First-principles data

monoclinic Bi4O5Se in P2/c was studied in r2SCAN+D4, where its theoretical bandgap energy equals 1.19 eV. monoclinic cesium tantalum selenide CsTaSe5 in C2 was studied in DFT-HSE06, where its theoretical bandgap energy equals 0.80 eV. hexagonal europium gallium silicide Eu3Ga4Si2 in P-62m was studied in DFT-r2SCAN, where its theoretical bandgap energy equals 0.00 eV. Measurements on CuCrO2 (R-3m) find a band gap of 3.2 eV. Within DFT-HSE06, CuCrO2 in P63/mmc is found to have a theoretical bandgap energy of 3.37 eV. Within DFT-HSE06, tetragonal lithium thallium zinc telluride LiTlZn2Te4 in I-42m is found to have a theoretical bandgap energy of 1.47 eV. Within DFT-HSE06, tetragonal potassium chromium fluoride K2CrF4 in I4/mmm is found to have a theoretical bandgap energy of 1.59 eV. Within HSE06 with spin-orbit coupling, orthorhombic barium aluminum telluride BaAl4Te7 in Pmn21 is found to have a theoretical bandgap energy of 2.01 eV. Within DFT-r2SCAN, monoclinic barium manganese cobalt arsenide Ba2Mn3CoAs4 in C2/c is found to have a theoretical bandgap energy of 0.00 eV. Li2SiO3 in Cc was studied in DFT-HSE06, where its theoretical bandgap energy equals 7.14 eV. Within DFT-r2SCAN, monoclinic lithium manganese gallium telluride Li2Mn2GaTe5 in C2/m is found to have a theoretical bandgap energy of 0.00 eV. Within r2SCANh, Ba3PbHf2O9 in P-3m1 is found to have a theoretical bandgap energy of 4.45 eV. In experiments on SnSe (Pnma), the band gap is 0.9 eV (approximate). Within HSEsol, orthorhombic tin selenide in Cmcm is found to have a theoretical bandgap energy of 0.33 eV. Within DFT-HSE06, rhombohedral ScSbSe3 in R3m is found to have a theoretical bandgap energy of 1.27 eV. In the lab, Cd3PCl3 (phase not stated) shows an optical gap of 2.7 eV (UV-visible absorption). Within GW (G0W0@r2SCAN), cubic Cd3PCl3 in Pm-3m is found to have a theoretical bandgap energy of 0.95 eV. CsBiTe2 in R-3m was studied in DD-r2SCANH with spin-orbit coupling, where its theoretical bandgap energy equals 0.96 eV. Within DFT-HSE06, orthorhombic thallium(I) orthovanadate in Imm2 is found to have a theoretical bandgap energy of 3.36 eV. When As2Te3 (C2/m) is measured, the band gap is 1.0 eV (monoclinic, 0 K). alpha-As2Te3 in C2/m was studied in r2SCAN+rVV10, where its theoretical bandgap energy equals 0.53 eV. rhombohedral Ar4CsKTe in R3m was studied in DFT-HSE06, where its theoretical bandgap energy equals 2.30 eV. tetragonal scandium titanium antimonide ScTiSb in I4/mmm was studied in DFT-PBE, where its theoretical bandgap energy equals 0.00 eV. As measured, MoB (phase not stated) has a band gap of 0 eV (a metal, no gap). hexagonal molybdenum monoboride in P-6m2 was studied in DFT-r2SCAN, where its theoretical bandgap energy equals 0.00 eV. Within HSEsol, cubic potassium gold sulfide KAu3S2 in P213 is found to have a theoretical bandgap energy of 3.60 eV. orthorhombic Be2Li2GeO5 in Pna21 was studied in r2SCANh, where its theoretical bandgap energy equals 6.30 eV. orthorhombic Sc-Ga compound Sc4Ga13 in Cmmm was studied in DFT-r2SCAN, where its theoretical bandgap energy equals 0.00 eV. Within r2SCAN+rVV10, Rb4(O2)Br2 in I4/mmm is found to have a theoretical bandgap energy of 1.58 eV. Within HSEsol, orthorhombic LiSiP in Imm2 is found to have a theoretical bandgap energy of 0.66 eV. In the lab, NaNbO3 (Pmc21) shows an optical gap of 3.52 eV (orthorhombic, powder, diffuse reflectance Tauc plot). orthorhombic sodium niobate in Pmc21 was studied in DFT-HSE06, where its theoretical bandgap energy equals 3.84 eV. Within DFT-HSE06, tetragonal radium bismuth oxide Ra4Bi2O in I4/mmm is found to have a theoretical bandgap energy of 0.97 eV. Within optB86b-vdW, CaSn2P2 in P63/mmc is found to have a theoretical bandgap energy of 0.25 eV. cubic rubidium thallium antimonide Rb2TlSb in Fm-3m was studied in DFT-HSE06, where its theoretical bandgap energy equals 0.98 eV. Within HSEsol, orthorhombic rubidium lutetium hafnium oxide RbLuHfO4 in Pnma is found to have a theoretical bandgap energy of 5.47 eV. In the lab, NaF (Fm-3m) shows a band gap of 11.5 eV (approximate value). B2 sodium fluoride was studied in DFT-HSE06, where its theoretical bandgap energy equals 8.12 eV. Mn2F5 in Imma was studied in r2SCAN+U, where its theoretical bandgap energy equals 0.84 eV.